DFT results

Within DFT-PBEsol, Co6 Nb1 Ti1 (space group P4/mmm) (-1% [001] uniaxial strain) is found to have a strain averaged over the two transverse directions of 0.355 %.
Within DFT-PBE, Cu1 Sc1 Te2 (space group P3m1) (+2% [11-20] uniaxial strain) is found to have a strain averaged over the two transverse directions of -0.636 %.
trigonal Te (space group P3221) (-0.8% uniaxial strain along [11-20]) was studied in PBE+D3(BJ), where its strain averaged over the two transverse directions equals 0.221 %.
wurtzite BP (-3% [11-20] uniaxial strain) was studied in DFT-PBE, where its strain averaged over the two transverse directions equals 0.278 %.
Nb1 S2 Te2 W1 (space group P3m1) (+0.5% [1-100] uniaxial strain) was studied in PBE+D3(BJ), where its strain averaged over the two transverse directions equals -0.095 %.
Within DFT-PBE, AlAsO4 (space group P3121) (+1.6% uniaxial strain along [0001]) is found to have a strain averaged over the two transverse directions of -0.394 %.
10H-SiC (space group P3m1) (-1% [0001] uniaxial strain) was studied in DFT-PBEsol, where its strain averaged over the two transverse directions equals 0.100 %.
chalcopyrite CuGaTe2 (space group I-42d) (+0.75% uniaxial strain along [001]) was studied in DFT-PBE, where its strain averaged over the two transverse directions equals -0.258 %.
Within rev-vdW-DF2, Ge4 S3 Sn1 Te2 (space group R3m) (-3% [1-100] uniaxial strain) is found to have a strain averaged over the two transverse directions of 1.165 %.
TaNb3N4 (space group P-6m2) (-1.5% uniaxial strain along [0001]) was studied in DFT-PBEsol, where its strain averaged over the two transverse directions equals 0.276 %.
Within DFT-PBE, YGaAl2N4 (space group P3m1) (-3% uniaxial strain along [0001]) is found to have a strain averaged over the two transverse directions of 0.869 %.
CaBe2As2 (space group P-3m1) (+2% uniaxial strain along [0001]) was studied in DFT-r2SCAN, where its strain averaged over the two transverse directions equals -0.329 %.
ordered Mg0.5Zn0.5O (space group P3m1) (-1.5% [0001] uniaxial strain) was studied in DFT-PBEsol, where its strain averaged over the two transverse directions equals 0.486 %.
Within DFT-PBE, F1 H6 Na1 O6 Te1 (space group R3) (-1.6% [0001] uniaxial strain) is found to have a strain averaged over the two transverse directions of 0.595 %.
Within PBE+D3(BJ), S1 Se1 W1 (space group P-3m1) (+0.75% [11-20] uniaxial strain) is found to have a strain averaged over the two transverse directions of -0.130 %.
Within DFT-PBEsol, tetragonal SrTiO3 (space group I4/mcm) (+2% [001] uniaxial strain) is found to have a strain averaged over the two transverse directions of -0.562 %.